{"compound": "cubic VCu4Se4", "space_group": "P-43m", "method": "DFT-r2SCAN", "calculated density [g cm⁻³]": 5.94, "energy relative to the most stable decomposition products [meV atom⁻¹]": 122, "cohesive energy per atom [eV per atom]": 3.76, "N(EF) [per eV per atom]": 0.25}
{"compound": "monoclinic SbSe2", "space_group": "C2/m", "system": "no spin", "method": "r2SCAN+rVV10", "calculated density [g cm⁻³]": 5.79, "cohesive energy per atom [eV per atom]": 2.96}
{"compound": "CoSbF6", "space_group": "P-1", "method": "r2SCAN+U+rVV10", "calculated density [g cm⁻³]": 4.46, "energy relative to the most stable decomposition products [meV atom⁻¹]": 47}
{"compound": "tetragonal AgCoGe", "space_group": "I4/mmm", "method": "DFT-r2SCAN", "calculated density [g cm⁻³]": 8.62, "energy relative to the most stable decomposition products [meV atom⁻¹]": 304, "cohesive energy per atom [eV per atom]": 3.59, "N(EF) [per eV per atom]": 0.43}